Computed values

## manganese(II) bromide [P-3m1]
r2SCAN+U+rVV10 shifted to the HSE06 gap results
refractive index at 589 nm (E ⊥ c): 2.01
n_c(589 nm): 1.97

## C13H9N3O6S4 [P-1]
r2SCAN+rVV10 shifted to the HSE06 gap results
zero-frequency electronic refractive index: 2.27
ion-clamped dielectric constant: 5.16
optical constant n at 589 nm: 1.98
long-wavelength Δn: 0.179
Δn at 589 nm: 0.997
direct absorption edge (α = 1 μm⁻¹): 0.90 eV

## ThCoGeN [P4/nmm]
HSE results
computed band-gap energy: 0.00 eV

## Nb2V3Ru [R-3m]
r²SCAN results
ρ × λ (worst axis): 13.4 ×10⁻¹⁶ Ω m²